When a complex of N incorporated on the O sublattice and In incorporated on the Sn sublattice in tetragonal OSn (charge 0, Cs symmetry, local vibrational mode: the 2nd highest of 2) is calculated with r2SCAN, the fractional contribution of the defect's nitrogen atom to the kinetic energy of the mode is 0.69, the normalized kinetic energy distribution (KED) weight of the O atom contributing most to the mode out of 3 nearby is 0.07, the normalized kinetic energy distribution (KED) weight of the O atom contributing 2nd most to the mode out of 3 nearby is 0.05, the fraction of the mode's kinetic energy on a nearby O atom (3rd largest contribution among 3 such atoms) is 0.03 and the tilt of the defect N atom's oscillation direction away from the c-axis is 77 deg. When Ga on Zn's site next to Na on Zn's site in wurtzite ZnO (P63mc) (charge 0, C1 symmetry, local vibrational mode: the 3rd highest of 3 found about its light atoms, mostly of atoms other than the defect's Na) is calculated with r2SCAN (remark: the defect has a further local mode, which wasn't calculated; may lie within the host's longitudinal optical band), the squared amplitude of the normalised mass-weighted eigenvector on one O atom at a distance of 2.19 Å from the defect Na is 0.26, the squared amplitude of the normalised mass-weighted eigenvector on one O atom at a distance of 2.16 Å from the defect Na is 0.21, the fraction of the mode's kinetic energy on a nearby O atom (larger contribution of 2 such atoms) is 0.06, the squared amplitude of the normalized mass-weighted eigenvector on a nearby O atom (smaller value of 2 such atoms) is 0.05, the squared amplitude of the normalised mass-weighted eigenvector on one O atom at a distance of 2.17 Å from the defect Na is 0.03 and the mode KE fraction on one nearby Ga is 0.02. When a complex of In incorporated on the Ga sublattice and B incorporated on the Ga sublattice in hexagonal GaN (charge 0, C1 symmetry, local vibrational mode: the 5th highest of 7 found about its light atoms, in a phonon gap) is calculated with r2SCAN (remark: the defect has a further local mode, which wasn't calculated), the fractional contribution of the defect's boron atom to the kinetic energy of the mode is 0.22, the squared amplitude of the normalised mass-weighted eigenvector on one N atom at a distance of 1.62 Å from the defect B is 0.19, the squared amplitude of the normalised mass-weighted eigenvector on one N atom at a distance of 1.68 Å from the defect B is 0.15, the squared amplitude of the normalised mass-weighted eigenvector on one N atom at a distance of 1.64 Å from the defect B is 0.14, the squared amplitude of the normalised mass-weighted eigenvector on one N atom at a distance of 1.69 Å from the defect B is 0.12 and the tilt of the defect B atom's oscillation direction away from the c-axis is 80 deg. When P on In's site next to Sn on In's site in zinc-blende InP (F-43m) (charge +1, Cs symmetry, local vibrational mode: the 9th highest of 11, in a phonon gap) is calculated with r2SCAN, the fractional contribution of the defect's phosphorus atom to the kinetic energy of the mode is 0.76, the max. E_kin(atom)/E_kin(mode) among the 3 P atoms at 2.26 Å from the defect P is 0.03, the 2nd largest fractional contribution to the kinetic energy of the mode among the 3 phosphorus atoms 2.26 Å from the defect's phosphorus atom is 0.03, the fraction of the mode's kinetic energy on one P atom 2.26 Å from the defect P (3rd largest among 3 such atoms) is 0.03, the mode KE fraction on one nearby In is 0.02 and the angular deviation from ⟨111⟩ of the motion of the phosphorus atom in the defect is 1 deg.